Calculations on WSe<sub>3</sub> in P6/mmm with DFT (PBEsol) yield a c<sub>33</sub> of 163.0 GPa, a c<sub>44</sub> of 13.44 GPa, a Voigt-Reuss-Hill Poisson ratio ν<sub>VRH</sub> of 0.283, a longitudinal wave velocity of the polycrystalline aggregate of 4.335 km/s, a transverse sound velocity v<sub>t</sub> of the polycrystalline aggregate of 2.385 km/s and a Debye temperature (elastic) of 249.8 K.